monoclinic hafnia, point defect N(O), threefold O site, charge -1, no free-carrier scattering, 1e20 defects/cm³, averaged over directions
functional: r2SCAN + T-matrix and Boltzmann transport
remark: this method missed its lab check on dopants that give free carriers; the defect's scattering is probably a little low; the host's anharmonic force constants fit less well than usual
lattice thermal conductivity at 300 K with a boundary scattering length of 20 nm: 5.28 W/mK
lattice thermal conductivity at 300 K with a boundary scattering length of 100 nm: 8.23 W/mK
lattice thermal conductivity at 300 K with a boundary scattering length of 1000 nm: 11.4 W/mK

single Au adatom on free-standing pristine monolayer h-BN under 2% biaxial tensile strain, where it lands
functional: r2SCAN+rVV10
q_Bader(Au): -0.11 e
local magnetic moment on the Au atom from Hirshfeld partitioning: 0.81 μB
total magnetisation: 1 μB
minimum Au–N distance: 2.37 Å

single Cu adatom on the Ta(110) surface whose outermost layer is one-quarter Ga
functional: r2SCAN+rVV10
remark: this method missed its lab check on metal adatoms; the added element's arrangement is assumed
adsorption energy relative to the free atom (negative = bound): -3.905 eV

gas-phase fragmentation of the NbOCl3⁻ anion to O⁻ and neutral NbCl3
functional: ωB97M-V//ωB97X-D3(BJ)
remark: not checked against measurements; unsure, as CCSD(T) disagrees
ΔE_diss(0 K): 8.16 eV

reaction AlH(CH3)2Br* + ScBr2* → AlH(CH3)Br* + Sc(CH3)Br2* on the Al/Sc-terminated Al3Sc(111) surface
functional: harmonic transition-state theory on r2SCAN+rVV10//rev-vdW-DF2
remark: the same calculation in rev-vdW-DF2 missed its lab check on barriers; the saddle is only one stage's, and another may be higher; DFT didn't follow the whole path
log10 of the forward rate coefficient in s⁻¹ per surface site at 200 °C, for unit coverages of the reactants: 5.2
log10 of the forward rate coefficient in s⁻¹ per surface site at 300 °C, for unit coverages of the reactants: 6.4
log10 of the forward rate coefficient in s⁻¹ per surface site at 400 °C, for unit coverages of the reactants: 7.3
log₁₀(k_−1/s⁻¹), reverse step, per site with θ = 1 for each reacting adsorbate, T = 300 °C: 4.7

gaseous In(OSiH3), name: (siloxo)indium
functional: ωB97M-V without VV10//ωB97X-D3(BJ)
remark: not checked against measurements
mean electronic polarisability at zero frequency: 10.9 Å³

H-for-O substitution in a monoclinic HfO2(010) stack with TiN(001) electrodes on both sides, 9.9 Å from the electrode's outer plane at interface 1, in the monoclinic HfO2, at a site bonded to 3 Hf, 9.4×10¹³ per cm²
functional: LAK
remark: one site in one model
q at E_F of the electrode: 1 e
electron transfer to the electrode from the defect (QTAIM/Bader), number of electrons: 0.44
atoms-in-molecules (AIM) net charge on the hydrogen atom: -0.66 e

aqueous cleavage of the Ge-Si bond of Ge(OSiH3)2(SiH3)-SiH3 (a cluster model of SiGe under its native oxide) by HF, 3 further explicit waters, etchant at 1 mol/L, associative path
functional: ωB97M-V/SMD//B3LYP-D4
remark: this method missed its lab check; ωB97M-V's barriers for Ge and SiGe are far above those from measured etch rates
Gibbs free energy of activation ΔG‡ at 25 °C for the greatest climb from the reactants or any previously reached minimum: 155.5 kJ/mol
log10 of the per-bond transition state theory rate in s⁻¹ at 25 °C in 1 M etchant: -14.5
decimal logarithm of the second-order Eyring rate coefficient per bond in dm³ mol⁻¹ s⁻¹ at 25 °C and infinite dilution: -14.5